β-Ag2MoO4 | r2SCAN+U | bulk modulus K: 84 GPa
ThFe3Hg2 [P6/mmm] | r²SCAN | bulk modulus K: 108 GPa
Ta-W-Co-Tl compound TaWCoTl [I4/mmm, No. 139] | r²SCAN | bulk modulus K: 134 GPa
AgMg3Pd(PO4)3 [Imma, No. 74] | r2SCAN+rVV10 | bulk modulus K: 113 GPa
Ni20InSn2B6 [Fm-3m] | r²SCAN | bulk modulus K: 230 GPa
SeS [R-3] | r²SCAN | bulk modulus K: 10 GPa
Ti2Os3Si [Cmmm] | r²SCAN | bulk modulus K: 283 GPa
K4Sc14Se21 (potassium scandium selenide) [C2/m, No. 12] | LDA | bulk modulus K: 44 GPa
TiMnSn4 [P6222] | r²SCAN | bulk modulus K: 67 GPa
W3MoS8 [P-6m2] | r2SCAN+D4 | bulk modulus K: 57 GPa
LiTiW3Si8N16 [P63/mmc] | r²SCAN | bulk modulus K: 118 GPa
ordered AlSb0.5As0.5 [Pmn21, No. 31] | r2SCAN+rVV10 | bulk modulus K: 66 GPa
Sr2NiPdB2N2 [P-4m2] | GGA-PBEsol | bulk modulus K: 118 GPa
Y2Co3Si6 (yttrium cobalt silicide) [P-3m1, No. 164] | r²SCAN | bulk modulus K: 144 GPa
Sr3IrO6 [P21/c] | r²SCAN | bulk modulus K: 115 GPa
Ba4ScZr2TaO12 [I4/mmm, No. 139] | r²SCAN | bulk modulus K: 161 GPa
AlTaO4 (aluminum tantalum oxide) [I41md, No. 109] | r2SCAN+rVV10 | bulk modulus K: 243 GPa
Ti-Mn compound TiMn [Pm-3m, No. 221] | r²SCAN | bulk modulus K: 92 GPa
Pa2GeO6 [P-1, No. 2] | r²SCAN | bulk modulus K: 97 GPa
Be2Al3As3Te2 [R3m] | r²SCAN | bulk modulus K: 68 GPa
BaBeO2 (barium beryllium oxide) [R-3c, No. 167] | r²SCAN | bulk modulus K: 78 GPa
CsNaSbClF6 [Cmc21, No. 36] | r²SCAN | bulk modulus K: 27 GPa
Bi2O2Se [I4/mmm, No. 139] | r2SCAN+D4 | bulk modulus K: 90 GPa
Lu12V8C19 (lutetium vanadium carbide) [R-3m, No. 166] | r²SCAN | bulk modulus K: 179 GPa